DFT results

crystal, space group, case, functional, remark, "ΔE^f (q = -1, EF = Ev, hydrostatic, ΔV/V0 = +1.5%) [meV]", "change in defect formation energy at +2% biaxial strain in the (001) plane, most favorable orientation, charge state -1, Fermi level at the VBM [meV]"
diamond-cubic Ge, Fd-3m, "C on Ge's site next to N on Ge's site, in its lowest form at each charge", hybrid DFT (HSE06), a charge isn't stable at this strain, 249, 222